With BEEF-vdW, we obtain for 1T-Nb2CS2 in P-3m1 (at 1.5 GPa) a calculated band gap of 0.0 eV. In the lab, Nb2CS2 (MXene) at ambient pressure shows a band gap of 0 eV (a metal, no gap).